Relaxed structures from a DFT study of S substituting for Si at the coincidence interface of C54 TiSi2(001) with N-terminated wurtzite AlN(000-1)

They can include metastable forms and reference structures, such as a clean host or a free molecule. Learned potentials proposed many of the starting structures, and made any amorphous part.

A periodic cell (Al36N36SSi53Ti27), relaxed in r2SCAN with the first 30 atoms held:
153
Lattice="9.5153 0 0 4.7153 8.2648 0 1.3035 1.5472 25.1302" pbc="T T T"
N 5.257 5.02 20.749
N 11.582 5.033 20.733
N 3.676 2.253 20.753
N 8.428 5.037 20.828
N 9.986 7.765 20.846
N 6.824 7.767 20.883
N 6.841 2.275 20.965
N 10.032 2.282 20.958
N 13.161 7.754 20.977
Al 5.184 3.232 21.401
Al 11.701 3.245 21.384
Al 13.188 5.826 21.388
Al 6.824 5.908 21.403
Al 10.04 5.924 21.361
Al 8.422 8.72 21.412
Al 8.44 3.239 21.493
Al 11.546 8.679 21.51
Al 14.779 8.69 21.547
Si 3.765 4.089 23.588
Si 6.241 5.48 23.874
Si 10.752 5.456 23.879
Si 8.463 9.466 23.87
Ti 6.246 2.646 23.952
Ti 10.914 2.659 24.007
Si 8.569 3.918 23.984
Ti 8.534 6.824 24.014
Ti 13.298 6.858 23.999
Si 6.066 8.249 24.015
Si 11.073 8.272 23.987
Si 13.356 9.537 24.123
Ti 10.844 3.198 0.839
Si 1.397 0.466 0.949
Si 3.646 1.81 0.887
Ti 6.079 3.209 0.945
Si 3.739 4.595 0.936
Ti 8.428 7.331 0.937
Si 6.101 0.459 0.987
Si 8.449 1.806 0.997
Si 8.499 4.6 0.958
Si 6.018 5.948 0.979
Si 10.794 5.935 0.987
Ti 13.202 7.329 1.087
Si 3.752 0.489 3.07
Si 8.501 0.481 3.141
Si 1.294 1.829 3.064
Si 6.054 1.818 3.09
Ti 3.708 3.191 3.071
Ti 8.456 3.217 3.105
Si 6.109 4.602 3.1
Si 10.881 4.561 3.064
Si 3.67 5.897 3.128
Si 8.406 5.956 3.097
Ti 6.058 7.348 3.104
Ti 10.825 7.33 3.103
Ti 2.53 1.156 5.223
Ti 7.275 1.169 5.228
Si 9.7 2.528 5.218
Si 4.939 2.561 5.208
Si 2.484 3.854 5.22
Si 7.244 3.916 5.223
Ti 4.898 5.278 5.249
Ti 9.653 5.274 5.2
Si 7.3 6.695 5.241
Si 12.056 6.66 5.192
Si 4.849 8.028 5.247
Si 9.587 8.023 5.21
Ti 4.918 1.159 7.343
Si 7.338 2.593 7.336
Si 9.644 3.917 7.348
Ti 12.09 5.298 7.317
Si 9.658 6.652 7.313
Si 12.055 7.99 7.272
Ti 9.685 1.137 7.396
Si 2.585 2.576 7.391
Si 4.827 3.831 7.374
Ti 7.254 5.303 7.385
Si 4.964 6.706 7.37
Si 7.264 8.043 7.419
Si 10.846 5.818 9.341
S 5.868 0.643 9.383
Si 8.403 1.822 9.439
Ti 10.709 3.116 9.533
Ti 6.137 3.297 9.524
Si 8.528 4.622 9.474
Si 3.847 4.758 9.528
Ti 13.194 7.38 9.528
Si 6.05 6.093 9.565
Ti 8.532 7.337 9.589
Si 6.088 8.625 9.606
Si 3.54 2.409 10.303
Ti 11.679 8.82 11.443
Ti 9.856 5.683 11.541
Si 9.553 0.798 11.565
Ti 8.386 3.16 11.562
Si 7.277 5.558 11.566
Si 12.543 5.939 11.667
Si 8.961 8.695 11.725
Si 5.467 2.607 11.822
Si 11.542 3.679 11.803
N 3.643 5.933 13.436
N 6.785 5.916 13.361
N 5.255 8.7 13.36
N 5.254 3.128 13.524
N 2.098 3.198 13.546
N 8.422 8.688 13.467
N 8.436 3.156 13.619
N 9.964 5.932 13.635
N 11.615 8.639 13.583
Al 6.81 7.752 13.924
Al 10.011 2.245 14.046
Al 5.225 5.005 13.964
Al 8.397 4.989 14.035
Al 13.194 7.768 14.016
Al 3.657 2.243 14.071
Al 6.903 2.184 14.085
Al 11.555 5.058 14.097
Al 10.042 7.745 14.074
N 3.671 2.246 15.948
N 10.032 2.232 15.944
N 5.244 5.003 15.88
N 6.814 7.762 15.856
N 13.2 7.762 15.926
N 6.85 2.239 15.975
N 8.387 5.004 15.952
N 11.601 5.013 15.976
N 9.994 7.78 15.97
Al 5.275 3.167 16.482
Al 8.432 3.166 16.499
Al 11.596 3.167 16.5
Al 3.678 5.941 16.487
Al 6.823 5.937 16.47
Al 9.978 5.936 16.467
Al 5.247 8.676 16.518
Al 8.395 8.666 16.487
Al 11.596 8.676 16.513
N 5.277 3.174 18.373
N 8.44 3.168 18.423
N 11.594 3.17 18.382
N 9.994 5.941 18.363
N 6.832 5.95 18.364
N 13.189 5.953 18.374
N 8.394 8.674 18.378
N 11.598 8.687 18.435
N 14.751 8.689 18.433
Al 3.679 2.252 18.894
Al 5.257 5.017 18.895
Al 8.421 5.021 18.925
Al 11.588 5.024 18.869
Al 9.992 7.765 18.939
Al 6.854 2.26 18.997
Al 10.027 2.261 19.009
Al 6.822 7.767 18.982
Al 13.174 7.763 19.02

A periodic cell (Al36N36SSi53Ti27), relaxed in r2SCAN with the first 30 atoms held:
153
Lattice="9.5153 0 0 4.7153 8.2648 0 1.3035 1.5472 25.1302" pbc="T T T"
N 5.257 5.02 20.749
N 11.582 5.033 20.733
N 3.676 2.253 20.753
N 8.428 5.037 20.828
N 9.986 7.765 20.846
N 6.824 7.767 20.883
N 6.841 2.275 20.965
N 10.032 2.282 20.958
N 13.161 7.754 20.977
Al 5.184 3.232 21.401
Al 11.701 3.245 21.384
Al 13.188 5.826 21.388
Al 6.824 5.908 21.403
Al 10.04 5.924 21.361
Al 8.422 8.72 21.412
Al 8.44 3.239 21.493
Al 11.546 8.679 21.51
Al 14.779 8.69 21.547
Si 3.765 4.089 23.588
Si 6.241 5.48 23.874
Si 10.752 5.456 23.879
Si 8.463 9.466 23.87
Ti 6.246 2.646 23.952
Ti 10.914 2.659 24.007
Si 8.569 3.918 23.984
Ti 8.534 6.824 24.014
Ti 13.298 6.858 23.999
Si 6.066 8.249 24.015
Si 11.073 8.272 23.987
Si 13.356 9.537 24.123
Ti 10.824 3.168 0.838
Si 1.379 0.436 0.949
Si 3.626 1.782 0.88
Ti 6.059 3.176 0.946
Si 3.718 4.565 0.938
Ti 8.408 7.3 0.936
Si 6.082 0.43 0.989
Si 8.428 1.771 0.997
Si 8.477 4.566 0.958
Si 5.999 5.915 0.978
Si 10.776 5.907 0.981
Ti 13.182 7.296 1.087
Si 8.475 0.445 3.142
Si 3.715 0.457 3.061
Si 1.263 1.789 3.059
Si 6.015 1.782 3.09
Ti 3.678 3.156 3.067
Ti 8.422 3.179 3.105
Si 10.84 4.526 3.058
Si 6.077 4.561 3.103
Si 3.633 5.865 3.134
Si 8.379 5.92 3.092
Ti 6.019 7.308 3.103
Ti 10.794 7.292 3.1
Ti 2.48 1.099 5.219
Ti 7.234 1.103 5.219
Si 4.889 2.52 5.221
Si 9.647 2.459 5.212
Si 2.435 3.815 5.195
Si 7.191 3.846 5.228
Ti 4.846 5.22 5.25
Ti 9.612 5.207 5.203
Si 7.244 6.616 5.232
Si 12.007 6.616 5.224
Si 9.54 7.973 5.171
Si 4.795 7.95 5.252
Ti 4.79 1.072 7.303
Si 9.543 3.786 7.326
Ti 11.964 5.214 7.342
Si 9.542 6.646 7.257
Si 11.94 7.984 7.323
Ti 9.624 1.077 7.385
Si 2.534 2.543 7.364
Si 7.239 2.459 7.354
Si 4.782 3.791 7.391
Ti 7.191 5.243 7.393
Si 4.812 6.609 7.426
Si 7.114 7.943 7.356
Si 10.741 8.824 9.333
Si 8.479 4.563 9.435
S 11.041 5.708 9.401
Si 3.513 1.615 9.498
Si 8.346 1.753 9.473
Ti 10.734 3.094 9.533
Ti 6.167 3.275 9.52
Ti 8.392 7.268 9.518
Si 5.986 6.022 9.598
Ti 13.06 7.308 9.593
Si 6.03 8.552 9.576
Si 3.84 3.928 10.351
Ti 9.927 5.839 11.452
Ti 11.747 8.937 11.527
Si 9.618 0.83 11.576
Ti 8.475 3.203 11.557
Si 7.338 5.597 11.553
Si 12.665 5.946 11.741
Si 9.071 8.7 11.657
Si 5.402 2.648 11.809
Si 11.436 3.734 11.837
N 6.824 5.938 13.349
N 5.291 8.722 13.371
N 8.445 8.712 13.427
N 2.11 3.233 13.547
N 5.276 3.165 13.537
N 3.674 5.956 13.486
N 8.466 3.189 13.616
N 10.002 5.984 13.606
N 11.656 8.697 13.617
Al 6.855 7.775 13.915
Al 5.269 5.028 13.982
Al 8.448 5.027 14.012
Al 13.227 7.807 14.04
Al 6.919 2.246 14.098
Al 3.677 2.261 14.052
Al 10.029 2.266 14.059
Al 11.567 5.093 14.113
Al 10.063 7.792 14.052
N 3.684 2.266 15.937
N 10.049 2.252 15.95
N 5.268 5.027 15.891
N 8.415 5.031 15.94
N 6.836 7.781 15.853
N 13.221 7.784 15.941
N 6.87 2.272 15.984
N 11.615 5.036 15.985
N 10.013 7.807 15.961
Al 2.098 3.185 16.501
Al 5.286 3.187 16.482
Al 8.451 3.194 16.501
Al 3.696 5.961 16.493
Al 6.848 5.958 16.469
Al 9.994 5.966 16.471
Al 5.27 8.694 16.523
Al 8.413 8.687 16.481
Al 11.612 8.702 16.508
N 5.284 3.185 18.374
N 8.452 3.183 18.424
N 11.604 3.182 18.383
N 6.845 5.961 18.364
N 10.003 5.956 18.365
N 13.199 5.965 18.378
N 8.404 8.686 18.375
N 11.607 8.7 18.434
N 14.764 8.701 18.436
Al 3.687 2.261 18.894
Al 5.267 5.028 18.895
Al 8.431 5.033 18.928
Al 11.597 5.035 18.868
Al 10.001 7.779 18.939
Al 6.862 2.272 18.994
Al 10.037 2.272 19.009
Al 6.833 7.776 18.982
Al 13.183 7.775 19.019

A slab (Al36N36Si54Ti27, net moment 3.9 μB), relaxed in r2SCAN with the first 30 atoms held:
153
Lattice="9.5153 0 0 4.7153 8.2648 0 0 0 36.82" pbc="T T F"
N 11.582 5.033 13.535
N 3.676 2.253 13.556
N 5.257 5.02 13.551
N 8.428 5.037 13.63
N 9.986 7.765 13.648
N 6.824 7.767 13.685
N 6.841 2.275 13.767
N 10.032 2.282 13.76
N 13.161 7.754 13.779
Al 3.707 0.455 14.214
Al 2.186 3.245 14.186
Al 5.184 3.232 14.203
Al 3.673 5.826 14.19
Al 6.824 5.908 14.205
Al 10.04 5.924 14.163
Al 0.548 0.425 14.349
Al 6.831 0.414 14.312
Al 8.44 3.239 14.296
Si 3.765 4.089 16.39
Si 3.748 1.201 16.672
Si 6.241 5.48 16.676
Si 10.752 5.456 16.682
Si 6.358 0.007 16.789
Ti 6.246 2.646 16.754
Ti 10.914 2.659 16.809
Si 8.569 3.918 16.786
Ti 8.534 6.824 16.816
Ti 13.298 6.858 16.801
Si 6.066 8.249 16.817
Si 8.641 1.272 16.925
N 3.696 0.432 6.529
N 8.441 3.187 6.5
N 3.669 5.942 6.547
N 0.527 0.436 6.556
N 6.869 0.432 6.555
N 2.096 3.186 6.564
N 5.265 3.187 6.576
N 6.841 5.941 6.559
N 10.013 5.938 6.577
Al 3.643 2.225 6.866
Al 6.912 2.297 6.88
Al 10.007 2.321 6.86
Al 8.394 4.972 6.863
Al 11.654 5.005 6.869
Al 5.235 5.071 6.87
Al 13.173 7.72 6.882
Al 6.877 7.772 6.861
Al 9.947 7.809 6.881
N 6.842 2.248 8.828
N 10.021 2.239 8.833
N 3.697 2.281 8.841
N 5.267 4.997 8.842
N 8.436 5.028 8.835
N 11.573 5.024 8.845
N 6.791 7.783 8.83
N 10.029 7.77 8.83
N 13.168 7.815 8.829
Al 3.69 0.428 9.231
Al 3.666 5.951 9.217
Al 0.517 0.438 9.348
Al 6.874 0.435 9.345
Al 2.085 3.178 9.254
Al 5.274 3.177 9.316
Al 8.442 3.177 9.264
Al 6.841 5.947 9.27
Al 10.006 5.944 9.311
N 3.693 0.416 11.196
N 2.082 3.177 11.206
N 5.285 3.175 11.234
N 3.671 5.964 11.188
N 6.847 5.952 11.211
N 10.001 5.952 11.223
N 0.515 0.435 11.294
N 6.877 0.437 11.289
N 8.438 3.177 11.253
Al 11.599 5.026 11.629
Al 3.679 2.254 11.653
Al 5.259 5.029 11.65
Al 8.423 5.027 11.694
Al 6.833 7.773 11.733
Al 9.986 7.777 11.714
Al 6.856 2.273 11.765
Al 10.032 2.274 11.756
Al 13.173 7.762 11.775
Si 4.939 3.347 18.813
Ti 12.133 4.732 18.783
Ti 5.008 0.599 18.871
Si 2.694 1.995 18.878
Si 7.398 1.99 18.925
Si 9.736 3.334 18.932
Ti 7.374 4.739 18.892
Si 5.034 6.128 18.871
Si 9.794 6.129 18.888
Si 7.312 7.481 18.913
Si 12.085 7.477 18.918
Ti 9.779 0.6 19.03
Ti 2.627 0.612 21.048
Si 5.047 2.017 20.998
Si 7.352 3.341 21.047
Si 2.583 3.358 20.994
Ti 5.006 4.718 21.003
Ti 9.744 4.749 21.042
Si 7.402 6.127 21.049
Si 12.159 6.095 20.996
Si 9.696 7.484 21.026
Ti 7.404 0.593 21.052
Si 9.796 2.018 21.094
Si 4.954 7.431 21.077
Si 6.155 1.293 23.148
Ti 3.803 2.659 23.134
Si 3.785 5.422 23.121
Ti 10.932 6.805 23.133
Si 1.402 1.248 23.216
Ti 8.572 2.667 23.199
Si 10.975 4.044 23.151
Si 6.212 4.056 23.163
Si 8.524 5.407 23.179
Ti 6.18 6.801 23.189
Si 8.582 8.192 23.166
Si 13.346 8.193 23.175
Si 3.822 4.085 25.214
Si 10.888 5.42 25.232
Si 10.93 8.218 25.249
Si 3.764 1.249 25.294
Si 8.605 1.239 25.347
Ti 6.189 2.664 25.323
Ti 10.96 2.676 25.329
Si 8.587 4.06 25.332
Si 6.156 5.395 25.309
Ti 8.527 6.801 25.323
Ti 13.314 6.787 25.286
Si 6.212 8.186 25.407
Ti 12.121 4.744 27.335
Si 12.046 7.495 27.348
Ti 5.033 0.687 27.447
Si 4.827 3.446 27.381
Si 9.744 6.183 27.418
Si 2.662 1.911 27.497
Si 7.475 1.945 27.456
Si 9.772 3.398 27.475
Ti 7.311 4.641 27.477
Si 5.051 6.064 27.457
Si 7.423 7.406 27.648
Ti 9.747 0.582 27.651
Si 6.015 2.684 29.239
Si 13.28 6.745 29.354
Ti 6.984 0.419 29.541
Si 1.389 2.382 29.477
Ti 10.64 5.111 29.48
Ti 8.459 3.001 29.632
Si 9.427 7.485 29.567
Si 8.118 5.59 29.708
Si 9.446 0.646 30.325

A slab (Al36N36SSi53Ti27, net moment 5 μB), relaxed in r2SCAN with the first 30 atoms held:
153
Lattice="9.5153 0 0 4.7153 8.2648 0 0 0 36.82" pbc="T T F"
N 11.582 5.033 13.535
N 3.676 2.253 13.556
N 5.257 5.02 13.551
N 8.428 5.037 13.63
N 9.986 7.765 13.648
N 6.824 7.767 13.685
N 6.841 2.275 13.767
N 10.032 2.282 13.76
N 13.161 7.754 13.779
Al 3.707 0.455 14.214
Al 2.186 3.245 14.186
Al 5.184 3.232 14.203
Al 3.673 5.826 14.19
Al 6.824 5.908 14.205
Al 10.04 5.924 14.163
Al 0.548 0.425 14.349
Al 6.831 0.414 14.312
Al 8.44 3.239 14.296
Si 3.765 4.089 16.39
Si 3.748 1.201 16.672
Si 6.241 5.48 16.676
Si 10.752 5.456 16.682
Si 6.358 0.007 16.789
Ti 6.246 2.646 16.754
Ti 10.914 2.659 16.809
Si 8.569 3.918 16.786
Ti 8.534 6.824 16.816
Ti 13.298 6.858 16.801
Si 6.066 8.249 16.817
Si 8.641 1.272 16.925
N 3.696 0.432 6.53
N 8.441 3.187 6.501
N 3.669 5.942 6.547
N 0.526 0.437 6.556
N 6.869 0.432 6.555
N 2.096 3.186 6.564
N 5.265 3.187 6.576
N 6.841 5.941 6.559
N 10.013 5.938 6.578
Al 3.642 2.225 6.866
Al 6.912 2.297 6.881
Al 10.008 2.321 6.86
Al 8.395 4.972 6.864
Al 11.655 5.005 6.869
Al 5.235 5.071 6.871
Al 13.173 7.72 6.883
Al 6.877 7.773 6.862
Al 9.947 7.809 6.882
N 6.842 2.248 8.829
N 10.021 2.239 8.833
N 3.698 2.281 8.842
N 5.267 4.997 8.842
N 8.436 5.028 8.835
N 11.573 5.024 8.845
N 6.791 7.783 8.831
N 10.029 7.77 8.83
N 13.168 7.815 8.829
Al 3.69 0.428 9.231
Al 3.666 5.951 9.218
Al 0.517 0.438 9.348
Al 6.874 0.435 9.345
Al 2.085 3.178 9.252
Al 5.274 3.177 9.317
Al 8.442 3.177 9.264
Al 6.841 5.947 9.27
Al 10.006 5.944 9.311
N 3.693 0.416 11.196
N 2.082 3.177 11.206
N 5.285 3.175 11.235
N 3.671 5.964 11.188
N 6.847 5.952 11.211
N 10.001 5.952 11.223
N 0.515 0.435 11.294
N 6.877 0.437 11.29
N 8.438 3.177 11.253
Al 5.259 5.029 11.65
Al 11.599 5.026 11.628
Al 3.679 2.254 11.653
Al 8.423 5.027 11.694
Al 6.833 7.773 11.733
Al 9.986 7.777 11.714
Al 6.856 2.273 11.764
Al 10.032 2.275 11.756
Al 13.174 7.762 11.775
Si 4.942 3.353 18.816
Ti 12.134 4.734 18.782
Ti 5.008 0.601 18.87
Si 2.696 1.996 18.872
Si 7.398 1.993 18.928
Si 9.735 3.335 18.929
Ti 7.375 4.738 18.891
Si 5.035 6.125 18.877
Si 9.793 6.127 18.887
Si 7.31 7.479 18.909
Si 12.083 7.474 18.919
Ti 9.78 0.596 19.03
Ti 2.63 0.613 21.035
Si 5.039 2.017 20.994
Si 7.341 3.347 21.048
Si 2.589 3.354 20.989
Ti 5.005 4.722 21.023
Ti 9.746 4.748 21.041
Si 7.401 6.131 21.047
Si 12.177 6.093 21.003
Si 9.71 7.486 21.018
Ti 7.413 0.59 21.051
Si 9.796 2.016 21.088
Si 4.959 7.433 21.088
Si 6.172 1.325 23.109
Ti 3.819 2.682 23.137
Si 10.99 4.033 23.138
Ti 10.938 6.784 23.126
Si 8.579 8.178 23.138
Si 1.417 1.268 23.183
Ti 8.566 2.681 23.186
Si 6.224 4.093 23.202
Si 3.772 5.408 23.168
Si 8.517 5.405 23.172
Ti 6.185 6.792 23.203
Si 13.345 8.182 23.194
Si 3.767 1.256 25.23
Si 10.864 5.346 25.222
Si 10.898 8.222 25.161
Si 8.593 1.314 25.293
Ti 6.175 2.651 25.306
Ti 10.965 2.669 25.323
Si 3.855 4.086 25.303
Ti 8.544 6.811 25.304
Si 6.186 8.193 25.339
Si 8.56 4.076 25.355
Si 6.136 5.397 25.409
Ti 13.327 6.793 25.369
S 12.05 7.42 27.223
Ti 5.043 0.606 27.298
Si 2.796 1.892 27.409
Si 7.41 1.995 27.436
Ti 12.108 4.753 27.436
Si 9.725 6.028 27.376
Ti 9.727 0.612 27.484
Si 9.712 3.347 27.483
Si 4.943 3.4 27.496
Si 7.286 7.527 27.515
Ti 7.383 4.697 27.657
Si 5.05 6.095 27.76
Ti 6.82 0.082 29.235
Si 1.672 2.619 29.293
Si 6.248 2.788 29.448
Si 8.508 6.737 29.407
Ti 8.726 2.249 29.639
Ti 10.205 4.891 29.562
Si 12.654 5.98 29.693
Si 13.954 7.888 29.886
Si 7.703 4.573 30.307

A slab (Al36N36SSi53Ti27, net moment 5 μB), relaxed in r2SCAN with the first 30 atoms held:
153
Lattice="9.5153 0 0 4.7153 8.2648 0 0 0 36.82" pbc="T T F"
N 11.582 5.033 13.535
N 3.676 2.253 13.556
N 5.257 5.02 13.551
N 8.428 5.037 13.63
N 9.986 7.765 13.648
N 6.824 7.767 13.685
N 6.841 2.275 13.767
N 10.032 2.282 13.76
N 13.161 7.754 13.779
Al 3.707 0.455 14.214
Al 2.186 3.245 14.186
Al 5.184 3.232 14.203
Al 3.673 5.826 14.19
Al 6.824 5.908 14.205
Al 10.04 5.924 14.163
Al 0.548 0.425 14.349
Al 6.831 0.414 14.312
Al 8.44 3.239 14.296
Si 3.765 4.089 16.39
Si 3.748 1.201 16.672
Si 6.241 5.48 16.676
Si 10.752 5.456 16.682
Si 6.358 0.007 16.789
Ti 6.246 2.646 16.754
Ti 10.914 2.659 16.809
Si 8.569 3.918 16.786
Ti 8.534 6.824 16.816
Ti 13.298 6.858 16.801
Si 6.066 8.249 16.817
Si 8.641 1.272 16.925
N 3.696 0.432 6.528
N 8.441 3.187 6.499
N 3.669 5.942 6.545
N 0.526 0.437 6.556
N 6.869 0.432 6.555
N 2.096 3.186 6.564
N 5.265 3.186 6.576
N 6.842 5.941 6.56
N 10.014 5.939 6.577
Al 3.642 2.225 6.865
Al 6.913 2.297 6.88
Al 10.008 2.322 6.858
Al 8.396 4.971 6.864
Al 11.655 5.004 6.868
Al 5.233 5.069 6.871
Al 13.173 7.72 6.882
Al 6.877 7.775 6.862
Al 9.947 7.81 6.881
N 6.842 2.248 8.828
N 10.021 2.239 8.833
N 3.698 2.281 8.841
N 5.268 4.997 8.842
N 8.435 5.028 8.835
N 11.573 5.025 8.845
N 6.791 7.782 8.83
N 10.029 7.77 8.83
N 13.169 7.815 8.829
Al 3.69 0.428 9.231
Al 3.666 5.951 9.218
Al 0.517 0.438 9.348
Al 6.874 0.435 9.345
Al 2.085 3.178 9.251
Al 5.275 3.176 9.316
Al 8.442 3.177 9.264
Al 6.841 5.947 9.273
Al 10.007 5.944 9.311
N 3.693 0.416 11.196
N 2.082 3.177 11.205
N 5.286 3.175 11.234
N 3.671 5.963 11.188
N 6.847 5.952 11.212
N 10.001 5.952 11.223
N 0.515 0.435 11.294
N 6.877 0.437 11.29
N 8.438 3.177 11.253
Al 11.599 5.026 11.628
Al 3.679 2.254 11.652
Al 5.258 5.029 11.651
Al 8.423 5.027 11.694
Al 6.833 7.773 11.734
Al 9.986 7.777 11.714
Al 6.856 2.273 11.765
Al 10.032 2.275 11.755
Al 13.173 7.762 11.775
Si 4.942 3.349 18.82
Ti 12.134 4.734 18.782
Ti 5.009 0.601 18.87
Si 2.698 1.999 18.873
Si 7.398 1.992 18.928
Si 9.737 3.335 18.929
Ti 7.375 4.736 18.892
Si 5.035 6.123 18.875
Si 9.792 6.128 18.886
Si 7.313 7.48 18.908
Si 12.084 7.476 18.919
Ti 9.78 0.598 19.03
Ti 2.627 0.615 21.031
Si 5.052 2.014 21.001
Si 2.584 3.356 20.993
Ti 5.007 4.718 21.02
Ti 9.749 4.747 21.037
Si 7.401 6.13 21.044
Si 12.173 6.094 21.002
Si 9.709 7.483 21.017
Ti 7.408 0.591 21.053
Si 9.791 2.019 21.092
Si 7.347 3.34 21.054
Si 4.957 7.434 21.082
Ti 3.824 2.682 23.132
Ti 10.936 6.788 23.13
Si 8.577 8.187 23.131
Si 1.422 1.28 23.182
Si 6.167 1.284 23.152
Ti 8.569 2.688 23.207
Si 6.234 4.087 23.201
Si 10.987 4.051 23.152
Si 3.777 5.411 23.156
Si 8.523 5.41 23.167
Ti 6.186 6.792 23.193
Si 13.347 8.182 23.177
Si 3.811 1.261 25.227
Si 10.986 8.171 25.233
Si 8.59 1.256 25.306
Ti 6.193 2.656 25.322
Ti 10.951 2.682 25.328
Si 3.871 4.089 25.278
Si 10.92 5.405 25.253
Ti 8.549 6.815 25.279
Ti 13.359 6.79 25.325
Si 6.211 8.194 25.323
Si 8.521 4.111 25.375
Si 6.148 5.398 25.405
Ti 5.042 0.64 27.335
Si 2.772 1.915 27.402
Si 7.432 1.902 27.427
Ti 12.09 4.647 27.424
Si 9.777 6.145 27.355
Si 12.178 7.427 27.418
Ti 9.853 0.695 27.469
Si 4.933 3.434 27.461
Si 9.678 3.391 27.462
Si 7.354 7.552 27.493
Si 4.961 6.142 27.653
Ti 7.405 4.687 27.762
Si 5.978 2.399 29.288
Si 1.56 2.691 29.269
Si 8.877 7.308 29.29
Ti 10.059 4.997 29.539
Si 12.458 6.026 29.546
Ti 6.485 0.002 29.566
Ti 8.596 2.323 29.615
Si 13.719 7.982 29.657
S 7.885 4.47 30.324

A slab (Al36N36SSi53Ti27, net moment 5 μB), relaxed in r2SCAN with the first 30 atoms held:
153
Lattice="9.5153 0 0 4.7153 8.2648 0 0 0 36.82" pbc="T T F"
N 11.582 5.033 13.535
N 3.676 2.253 13.556
N 5.257 5.02 13.551
N 8.428 5.037 13.63
N 9.986 7.765 13.648
N 6.824 7.767 13.685
N 6.841 2.275 13.767
N 10.032 2.282 13.76
N 13.161 7.754 13.779
Al 3.707 0.455 14.214
Al 2.186 3.245 14.186
Al 5.184 3.232 14.203
Al 3.673 5.826 14.19
Al 6.824 5.908 14.205
Al 10.04 5.924 14.163
Al 0.548 0.425 14.349
Al 6.831 0.414 14.312
Al 8.44 3.239 14.296
Si 3.765 4.089 16.39
Si 3.748 1.201 16.672
Si 6.241 5.48 16.676
Si 10.752 5.456 16.682
Si 6.358 0.007 16.789
Ti 6.246 2.646 16.754
Ti 10.914 2.659 16.809
Si 8.569 3.918 16.786
Ti 8.534 6.824 16.816
Ti 13.298 6.858 16.801
Si 6.066 8.249 16.817
Si 8.641 1.272 16.925
N 3.696 0.432 6.529
N 8.441 3.187 6.501
N 3.669 5.942 6.546
N 0.526 0.437 6.556
N 6.869 0.432 6.555
N 2.096 3.186 6.564
N 5.265 3.187 6.576
N 6.841 5.941 6.559
N 10.013 5.938 6.578
Al 3.642 2.225 6.866
Al 6.912 2.297 6.881
Al 10.008 2.321 6.86
Al 8.395 4.972 6.864
Al 11.655 5.005 6.869
Al 5.234 5.071 6.87
Al 13.173 7.72 6.882
Al 6.878 7.773 6.862
Al 9.947 7.809 6.882
N 6.842 2.248 8.829
N 10.021 2.239 8.833
N 3.698 2.281 8.841
N 5.267 4.997 8.842
N 8.436 5.028 8.835
N 11.573 5.024 8.845
N 6.79 7.783 8.83
N 10.029 7.77 8.83
N 13.168 7.815 8.829
Al 3.69 0.428 9.231
Al 3.665 5.951 9.218
Al 0.517 0.438 9.348
Al 6.874 0.435 9.345
Al 2.085 3.178 9.252
Al 5.274 3.177 9.317
Al 8.442 3.177 9.264
Al 6.841 5.947 9.27
Al 10.006 5.944 9.311
N 3.693 0.417 11.196
N 2.082 3.177 11.206
N 5.285 3.175 11.235
N 3.671 5.964 11.188
N 6.847 5.952 11.211
N 10.001 5.953 11.223
N 0.515 0.435 11.294
N 6.877 0.437 11.29
N 8.438 3.177 11.253
Al 11.599 5.026 11.629
Al 3.679 2.254 11.653
Al 5.259 5.029 11.65
Al 8.423 5.027 11.694
Al 6.833 7.773 11.733
Al 9.986 7.777 11.714
Al 6.856 2.273 11.764
Al 10.032 2.275 11.756
Al 13.173 7.762 11.775
Si 4.939 3.346 18.813
Ti 12.133 4.732 18.782
Ti 5.009 0.599 18.872
Si 2.694 1.995 18.878
Si 7.398 1.99 18.925
Si 9.736 3.333 18.931
Ti 7.374 4.737 18.894
Si 5.033 6.125 18.87
Si 9.793 6.128 18.887
Si 7.312 7.481 18.912
Si 12.086 7.476 18.917
Ti 9.779 0.599 19.03
Ti 2.628 0.613 21.045
Ti 7.403 0.592 21.05
Si 5.049 2.016 21
Si 2.581 3.357 20.993
Ti 5.008 4.716 21.004
Ti 9.745 4.748 21.039
Si 7.401 6.127 21.047
Si 12.161 6.093 20.995
Si 9.698 7.481 21.023
Si 9.796 2.021 21.094
Si 7.352 3.34 21.052
Si 4.956 7.43 21.079
Ti 3.805 2.659 23.132
Si 3.785 5.416 23.122
Ti 10.939 6.807 23.13
Si 1.401 1.248 23.213
Si 6.155 1.284 23.152
Ti 8.571 2.658 23.207
Si 6.211 4.056 23.166
Si 10.974 4.051 23.151
Si 8.525 5.417 23.17
Ti 6.179 6.801 23.193
Si 8.584 8.191 23.163
Si 13.349 8.19 23.174
Si 3.827 4.076 25.224
Si 10.881 5.431 25.232
Si 3.768 1.247 25.28
Ti 6.203 2.656 25.325
Ti 10.961 2.68 25.323
Si 8.565 4.08 25.304
Si 6.139 5.405 25.318
Ti 8.509 6.809 25.324
Ti 13.317 6.785 25.28
Si 10.948 8.198 25.253
Si 8.632 1.225 25.374
Si 6.201 8.2 25.409
Ti 12.111 4.697 27.333
Ti 5.063 0.69 27.424
Si 4.867 3.422 27.399
Si 9.721 3.43 27.425
Si 9.691 6.173 27.417
Si 12.088 7.453 27.357
Si 2.704 1.905 27.463
Si 7.473 1.945 27.461
Ti 7.299 4.641 27.466
Si 5 6.048 27.491
Si 7.394 7.456 27.654
Ti 9.746 0.647 27.761
Si 6.079 2.649 29.268
Si 11.179 2.948 29.288
Si 12.999 6.297 29.291
Ti 7.094 0.343 29.54
Si 9.408 7.58 29.548
Ti 8.559 3.015 29.613
Ti 10.676 5.348 29.566
Si 8.155 5.62 29.653
S 9.267 0.868 30.326
